First-principles data

thermal ALD of ruthenium films on Ru(0001) from the amidinate precursor Ru(Me-amd)2(CO)2 with CH3CH(CH3)OH as the second reactant, doses: 10 Pa for 2 s then 100 Pa for 10 s, with 5 s purges, Me-amd: N,N'-dimethylacetamidinate / a mean-field microkinetic model on rev-vdW-DF2 (worse than guessing on published processes) (remark: this model missed its lab check; the model has no sink for the precursor's carbon, so any that stays limits growth; no growth of Ru, with solid C favoured; that may be false, as this functional puts deposition too far uphill) / net Ru loading per cycle at T = 100 °C: 0.00 atoms/nm² / net Ru loading per cycle at T = 200 °C: 0.00 atoms/nm² / net Ru loading per cycle at T = 300 °C: 0.00 atoms/nm² / net Ru loading per cycle at T = 400 °C: 0.00 atoms/nm²